First-principles data

Q: What does HSE06 ΔSCF on r2SCAN+rVV10 geometries give for a surface O atom (bonded to Si, and to Hf of the adsorbate; 0.3 Å below the adsorbate-free surface's top heavy atom) beside the adsorbed product of the step O-HfBr3* + H2S → O-HfBr2(SH)* + HBr (earlier: HfBr4 binds at O-H and loses Br as HBr) on α-cristobalite SiO$_{2}$(101) slab with single (Q3) silanols at a coverage of 4.9 nm⁻² (coverage 0.61 × 10¹⁴ cm⁻²) (remark: its lab check passed, but had no case like this; the product may have lower forms)?
A: The binding energy E$_{b}$ of the oxygen 1s level with respect to the vacuum level of the surface without adsorbates (calibrated to one measured line) is 537.12 eV and the O 1s relative binding energy (substrate line set to zero) is -0.83 eV.

Q: What does PBE0-D3(BJ) give for the gas-phase reaction [Ge(OEt)2]2 → 2 Ge(OEt)2 (remark: not checked against measurements)?
A: The dissociation enthalpy ΔH at 298 K is 105.4 kJ/mol and the reaction entropy at a temperature of 298 K and a pressure of 1 bar is 200 J/(mol K).

Task: estimate the LAK with a full core hole on r2SCAN geometries result for an O atom (neighbours In at 2.11 Å (which has 5 O), In at 2.26 Å (5 O), In at 2.26 Å (5 O), In at 2.62 Å (6 O); 2.75 Å from the defect) at an O vacancy (charge 0; the missing O was bonded to 3 In; nearest metals In at 1.5 Å, In at 2.0 Å, In at 2.3 Å, In at 3.4 Å and In at 3.6 Å) in amorphous-phase In$_{2}$O$_{3}$ (broadening = 1 eV, energy calibrated to expt. ZnO peak) (remark: such values missed their lab check; a learned potential made the glass; it may ionize in a larger cell).
Answer: O K-edge XANES onset energy at σ = 0.25 Mb 530.44 eV, center of gravity of the O K-edge absorption from 528 to 548 eV 537.72 eV, position of the 1st of 4 absorption peaks at the O K edge 532.5 eV, energy of the 2nd of 4 peaks in the O K-edge XANES 535.3 eV, O K-edge XAS peak energy E$_{peak}$ (3rd of 4) 537.2 eV and location of the 4th of 4 maxima in the O K-edge absorption cross-section 544.4 eV

Q: What does LDA give for AlN constrained to the flat-layered hexagonal structure with La (16.7% of total cations) progressively filling consecutive cation layers stacked along [0001] (variable-cell relaxation to zero stress, Al$_{40}$La$_{8}$N$_{48}$ supercell) (remark: not checked against measurements)?
A: The unit-cell parameter a is 3.452 Å and the c-axis length is 4.440 Å.

Task: estimate the B2GP-PLYP-D3(BJ)//ωB97X-D3(BJ) result for the loss of Cl⁻ from GaClBr on gas-phase electron attachment to leave neutral GaBr (remark: not checked against measurements).
Answer: thermodynamic energy threshold E$_{thr}$ at 0 K -1.44 eV

Task: estimate the rev-vdW-DF2 result for the reaction SiH4* → SiH3* + H* on Si-terminated C54-TiSi2(111) precovered with 8.8 Br per nm² (1.36 nm² cell) (remark: this method missed its lab check on clean surfaces' barriers; the surface itself rearranges; an adsorbed state may be short-lived; the layer has a lower arrangement that the search missed; the barrier may be too high, as the path starts above the reactants' lowest state; counts from the reactant's rearranged layer; the top may be too high, as its layer is in a higher form than the reactant's; the search may have missed a lower arrangement of the layer; may include a further rebuilding of the surface; the layer is metastable).
Answer: reverse barrier height, E$_{b}$,rev, from products at infinite separation on the surface 1.07 eV

Task: estimate the scalar-relativistic MP2 result for an isolated system of one neutral sulfur atom and one neutral chlorine atom (lowest electronic state found, head-on collision, vs. center-of-mass energy) (remark: not checked against measurements).
Answer: turning-point distance for a collision energy of 1 eV 1.553 Å, turning-point distance for a collision energy of 3 eV 1.490 Å, turning-point distance for a collision energy of 10 eV 1.358 Å, turning-point distance for a collision energy of 30 eV 1.179 Å, turning-point distance for a collision energy of 100 eV 0.936 Å and turning-point distance for a collision energy of 300 eV 0.667 Å

Q: What does transition-state theory on PBE0-D3(BJ) give for the gas-phase reaction SiI4 + H2O → SiI3(OH) + HI (remark: not checked against measurements; the barrier from the reactants' complex may be much higher)?
A: The log10(k′/s⁻¹), with k′ the pseudo-first-order rate constant at 100 Pa co-reactant and 200 °C is -5.1, the log10(k′/s⁻¹), with k′ the pseudo-first-order rate constant at 100 Pa co-reactant and 300 °C is -3.7 and the log10(k′/s⁻¹), with k′ the pseudo-first-order rate constant at 100 Pa co-reactant and 400 °C is -2.6.

Q: What does optB88-vdW//rev-vdW-DF2 give for CH$_{2}$CF$_{2}$* on Ir(111) (remark: the same calculation in rev-vdW-DF2 missed its lab check on binding energies)?
A: The harmonic ΔG$_{ads}$ at 200 °C, 10 Pa is -0.15 eV, the harmonic ΔG$_{ads}$ at 300 °C, 10 Pa is 0.12 eV and the harmonic ΔG$_{ads}$ at 400 °C, 10 Pa is 0.38 eV.

Task: estimate the LDA result for an anatase TiO$_{2}$ supercell of 8 formula units with 2 Al and 2 Sb substituting for Ti (most stable configuration found, cell and ions fully relaxed, C2/m symmetry, ideal anatase axes (a ≤ b), single-domain response at fixed strain, T = 0 K) (remark: the same calculation in r2SCAN+rVV10 missed its lab check).
Answer: average total (electronic + ionic) dielectric constant 21.1, zero-frequency relative permittivity along a 22.3, static dielectric constant along b 28.0 and c-axis static κ 13.2

Q: What does transition-state theory on r2SCAN+rVV10 give for the reaction C4H12NSi* + H2O → C4H13NOSi + H* at a full inhibitor layer of bis(dimethylamino)dimethylsilane (bound by SiMe2(NMe2)2 + H* → SiC4H12N* + C2H7N; 2.0 per nm²) on OH- and NH-terminated β-Si$_{3}$N$_{4}$(0001) (6.0 OH/nm², 6.0 NH/nm²) (cell footprint 1.50 nm², gas pressure set to 10 Pa) (remark: this method missed its lab check on layers' densities and losses; the slab has a lower form)?
A: The base-10 logarithm of the per-site net rate in s⁻¹ at 150 °C, assuming no competing reactions is -12.5, the base-10 logarithm of the per-site net rate in s⁻¹ at 250 °C, assuming no competing reactions is -10.2, the base-10 logarithm of the per-site net rate in s⁻¹ at 350 °C, assuming no competing reactions is -8.7 and the base-10 logarithm of the per-site net rate in s⁻¹ at 450 °C, assuming no competing reactions is -7.6.

Task: estimate the PBE0-D3(BJ)//ωB97X-D3(BJ) result for the gas-phase dissociative electron attachment e⁻ + Rh(PMe3) → Rh⁻ + PMe3 (remark: not checked against measurements; an atom's spin-orbit lowering may be too small).
Answer: thermodynamic energy threshold E$_{thr}$ at 0 K 1.24 eV

Q: What does one-shot HSE06 on r2SCAN+rVV10 orbitals and geometries give for a slab model of the tetragonal HfO$_{2}$ (100) surface (P42/nmc, free-standing, 12 cation layers) (3.6 x 3.6 x 5.2 Å reference cell for hkl, uncovered surfaces) (remark: not checked against measurements; it may have no barrier to the lower form; only metastable; the k-mesh can miss a band edge)?
A: The higher of the two faces' vacuum levels minus the valence band edge energy is 6.91 eV, the ionization potential (IP) at the face with the lower vacuum level is 5.94 eV, the higher-vacuum-level-side electron affinity is 2.22 eV, the E$_{vac}$ − E$_{CBM}$ on the side where the vacuum level is lower is 1.25 eV and the calculated electronic band gap (counting any surface states) is 4.7 eV.

Q: What does r2SCAN+rVV10 give for the reaction F(g) → F(surface) on initially bare TiN(100), after adsorbing 11.2 F per nm² (0.71 nm² cell) (remark: not checked against measurements; the slab may be too thin)?
A: The mean differential reaction energy over the range from zero to this coverage is -5.18 eV.

Q: What does HSE06 on r2SCAN geometries give for an O atom (bonded to 1 Ga and 2 Zn at 1.83 to 1.97 Å) in low-density a-InGaZnO$_{4}$ (ρ = 5.24 g/cm³) (melt-quench model no. 6, without defects) (remark: such values missed their lab check; a learned potential made the glass)?
A: The ¹⁷O QCC (C_Q) is 5.35 MHz.

Task: estimate the harmonic transition-state theory on rev-vdW-DF2 result for the CCC(C)O* fragmentation step giving CCO* + C2* on an Mo(110) slab (remark: this method missed its lab check on barriers).
Answer: log10 k$_{f}$(200 °C) in s⁻¹ 9.1, log10 k$_{f}$(300 °C) in s⁻¹ 10.0, log10 k$_{f}$(400 °C) in s⁻¹ 10.6 and log10 of the site-normalized backward rate constant in s⁻¹ at unit coverages, 300 °C 2.0

Q: What does RPBE ΔSCF on r2SCAN+rVV10 geometries give for a surface Ru atom (bonded to H and 9 Ru, and to S of the adsorbate; 0.1 Å above the adsorbate-free surface's top heavy atom) beside reacted HexSH (split into C6H13S (on Ru) and H (on Ru)) on bare Ru(0001) (coverage 0.99 per nm²) (remark: its lab check passed, but had no case like this; other products may be lower)?
A: The Fermi-referenced Ru 3d5/2 XPS binding energy calibrated to a single measured peak is 279.78 eV and the Ru 3d5/2 relative binding energy (substrate line set to zero) is -0.21 eV.

Q: What does ωB97M-V//ωB97X-D3(BJ) give for MoO$_{2}$Cl$_{2}$(AsH$_{3}$)⁺ → O⁺ + MoOCl$_{2}$(AsH$_{3}$) in the gas phase (remark: not checked against measurements; a ground state's spin is unsure)?
A: The dissociation energy at 0 K is 9.95 eV.

Task: estimate the ωB97M-V/SMD//B3LYP-D4 with 12 explicit outer waters result for [Sb(OH)$_{4}$]- (solvent: water) (seesaw geometry, singlet state).
Answer: mean net charge of the outer water shell from IAO population analysis -0.46 e

Q: What does PBE0-D3(BJ)/SMD//B3LYP-D4 give for the aqueous cleavage of the Si-O bond of Si(CH=CH2)(OH)2-OSiH3 (a cluster model of a low-k film or a silane's monolayer) by HF with H3O⁺ (extra explicit H2O: 3, etchant: 1 mol/L, preassociated, mechanism: associative) (remark: this method missed its lab check)?
A: The overall free-energy barrier ΔG‡ (25 °C, largest climb from the reactants or any earlier minimum) is 66.7 kJ/mol and the log10 k (Eyring, per bond, k in s⁻¹, 25 °C, 1 M preassociated etchant) is 1.1.

Task: estimate the r2SCAN result for Nb [Im-3m] (in shear on (001) along [100], other stresses relaxed).
Answer: τ$_{true}$(γ = 1.4%) 0.15 GPa and τ$_{true}$(γ = 3.5%) 0.34 GPa

Q: What does r2SCAN+rVV10//rev-vdW-DF2 give for the reaction MoOBr2* → MoOBr* + Br* on Si-terminated hexagonal MoSi2(10-11) (remark: the same calculation in rev-vdW-DF2 missed its lab check)?
A: The E$_{TS}$ − E$_{IS}$, with the adsorbed reactant as initial state is 0.62 eV.

Task: estimate the PBEsol on r2SCAN geometries result for sodium interstitial at a coherent twin boundary (CTB) lying on (111) in cubic CdTe (cadmium telluride) [F-43m] (rotation twin, q = +1) (remark: not checked against measurements).
Answer: minimum segregation energy over sites in the planar fault, for the side of the polar fault on which the defect has the lower energy, negative if bound to the fault -0.152 eV

Q: What does transition-state theory on optB88-vdW//r2SCAN+rVV10 give for the reaction O-H* + Hf(NMe2)4 → O-Hf(NMe2)3* + HNMe2 (Hf(NMe2)4 = tetrakis(dimethylamido)hafnium) at a full inhibitor layer of trimethoxy(propyl)silane (bound by Si(nPr)(OMe)3 + H* → SiC5H13O2* + CH4O; 2.0 per nm²), less one molecule per cell, on amorphous WO$_{3}$ with 4.1 OH/nm² (model of the native oxide on W) (cell footprint 1.46 nm², gas pressure set to 10 Pa) (remark: not checked against measurements; from a constrained structure, not a true saddle; one patch of a glass that a learned potential made; with estimated vibrations)?
A: The base-10 logarithm of the per-site net rate in s⁻¹ at 150 °C, assuming no competing reactions is 3.3, the base-10 logarithm of the per-site net rate in s⁻¹ at 250 °C, assuming no competing reactions is 2.2 and the base-10 logarithm of the per-site net rate in s⁻¹ at 350 °C, assuming no competing reactions is 1.0.

Q: What does r2SCAN+rVV10//rev-vdW-DF2 give for solid Ni(C7H14NS2)2 (C7H14NS2 has SMILES CCCCN(CC)C(=S)[S-]) (molecular crystal, space group P21/c, 2 formula units per primitive cell) (remark: the same calculation in rev-vdW-DF2 missed its lab check on differences between like compounds)?
A: The electronic sublimation energy (no vibrational corrections) is 195.8 kJ/mol and the subl. enthalpy (298 K) is 192.6 kJ/mol.

Task: estimate the HSE06 on r2SCAN geometries result for an O atom (bonded to 2 In and 1 Ga; 3.18 Å from the defect) at interstitial H (charge +1; as a hydroxyl; nearest metals Zn at 2.5 Å, In at 2.5 Å, Ga at 2.5 Å, Zn at 2.6 Å and In at 2.7 Å) in amorphous In-Ga-Zn oxide (In:Ga:Zn = 1:3:2) (remark: such values missed their lab check; a learned potential made the glass).
Answer: ¹⁷O QCC (C_Q) 3.94 MHz

Task: estimate the harmonic transition-state theory on r2SCAN+rVV10//rev-vdW-DF2 result for the dissociation of adsorbed Al(C$_{2}$H$_{5}$)F into adsorbed AlF and C$_{2}$H$_{5}$ on the Al-terminated Al$_{3}$Ti(110) surface (remark: the same calculation in rev-vdW-DF2 missed its lab check on barriers).
Answer: log10 k$_{f}$(200 °C) in s⁻¹ 6.4, log10 k$_{f}$(300 °C) in s⁻¹ 7.8, log10 k$_{f}$(400 °C) in s⁻¹ 8.8 and log10 of the site-normalized backward rate constant in s⁻¹ at unit coverages, 300 °C 13.1

Task: estimate the optB88-vdW//r2SCAN+rVV10 result for the reaction C5H7O2* + H2 → Hacac + H* at a full inhibitor layer of acetylacetone (enol) (bound by Hacac + OH* → C5H7O2* + H2O; 2.0 per nm²) on amorphous TiO$_{2}$ with 4.1×10¹⁴ OH/cm² (1.46 nm² of surface per supercell) (remark: r2SCAN+rVV10 missed its lab check on layers' densities and losses; one patch of a glass that a learned potential made).
Answer: activation barrier relative to the adsorbed state 1.65 eV, apparent barrier (transition state vs. separated reactants) 1.48 eV, energy of the adsorbed products relative to the separated reactants 1.47 eV, reaction energy from the separated reactants to the separated products 2.37 eV and desorption energy of the gaseous by-product 0.90 eV

Q: What does B2GP-PLYP-D3(BJ)//ωB97X-D3(BJ) give for the gas-phase dissociative ionization e⁻ + RuCl2(NH2) → RuCl2 + NH2⁺ + 2 e⁻ (remark: not checked against measurements)?
A: The thermodynamic energy threshold E$_{thr}$ at 0 K is 13.39 eV.

Q: What does r2SCAN-D4//PBE0-D3(BJ) give for the gas-phase reaction TeCl(NCO) → TeCl + NCO (remark: not checked against measurements; spin-orbit coupling is treated only roughly)?
A: The bond dissociation enthalpy at 298 K is 233.8 kJ/mol.

Q: What does harmonic transition-state theory on rev-vdW-DF2 give for the reaction Rh(acac)(cod)* → Rh(CH3C(O)CHC(CH2)O)(cod)* + H* on Rh(111) precovered with 2.5 CH3 per nm² (1.57 nm² cell, acac: acetylacetonate, cod: 1,5-cyclooctadiene) (remark: this method missed its lab check on clean surfaces' barriers; the layer rearranges into a higher form than its reference, and a lower one may exist; the search may have missed a lower arrangement of the layer; may be too fast, as any rise to the separated fragments isn't counted)?
A: The log10 k$_{f}$(200 °C) in s⁻¹ is 9.0, the log10 k$_{f}$(300 °C) in s⁻¹ is 9.7 and the log10 k$_{f}$(400 °C) in s⁻¹ is 10.2.

Task: estimate the ωB97M-V//ωB97X-D3(BJ) result for the gas-phase dissociative electron attachment e⁻ + GeClI3 → GeI3⁻ + Cl (remark: not checked against measurements).
Answer: thermodynamic energy threshold E$_{thr}$ at 0 K -0.31 eV